Simulation summary

MS1 gives NaYZn2Ga2 in P-3m1 (remark: doubtful: it includes the strain energy of another functional's geometry) an E_form of -0.36 eV/atom.
SevenNet-l3i5 (machine-learned potential) gives Pd₂Co₂Fe₇Mn₃ in P4mm an E_form of -0.07 eV/atom.
TM predicts that Ga₅Ag in I4/mcm (remark: doubtful: it includes the strain energy of another functional's geometry) has an E_form of 0.03 eV/atom.
SCAN predicts that In2AlPAs2 in P3m1 has an E_form of -0.40 eV/atom.
DFT (LDA) predicts that V₂W₂S₅Te₃ in Pm (remark: doubtful: it includes the strain energy of another functional's geometry) has an E_form of -0.71 eV/atom.
DFT-r2SCAN gives InPdAu₂ in I4/mmm an E_form of -0.30 eV/atom.
r²SCAN+SOC predicts that Pb4SnS3Se2 in I4/mmm has an E_form of -0.56 eV/atom.
PET-OMat-S (machine-learned potential) gives Pd₉CoMn₂ in P4/mmm an E_form of -0.16 eV/atom.
DFT (LDA) gives iridium disulfide in P4₂/mnm an E_form of -0.36 eV/atom. As measured, IrS2 (Pnma) has a formation enthalpy of -33 kcal/mol (298 K).
r²SCAN+rVV10 gives AlIn₃N₃As in Pm (remark: doubtful: it includes the strain energy of another functional's geometry) an E_form of -0.37 eV/atom.
SevenNet-0 (machine-learned potential) predicts that FeNi5Pd in Imm2 has an E_form of 0.03 eV/atom.
DFT (LDA) predicts that LaPd4Zn in Cmmm (remark: doubtful: it includes the strain energy of another functional's geometry) has an E_form of -0.68 eV/atom.